{"formula": "the gas-phase abstraction WH2Cp2 + F → WHCp2 + HF", "xc": "ωB97X-D3(BJ)", "first reactant's reacting W–H bond length [Å]": 1.70, "Mayer's bond order for the reacting tungsten-hydrogen bond in the first-listed reactant": 0.90, "Hirshfeld stockholder charge of the first reactant's tungsten atom [e]": 0.17}